Formula & Space group & Functional & G_VRH [GPa] & Hill-averaged Young's modulus [GPa] & Elastic constant C11 [GPa] & Elastic constant C12 [GPa] & Elastic constant C13 [GPa] & Elastic constant C33 [GPa] \\
\hline
Sr₂AsCl & R3̄m & SevenNet-l3i5 (machine-learned potential) & 13.37 & 35.11 & 48.12 & 22.64 & 22.53 & 50.36 \\
ZnHg₆Te₇ & R3m & PET-OMAD-S (machine-learned potential) & 11.92 & 32.58 & 60.86 & 32.74 & 27.64 & 70.05 \\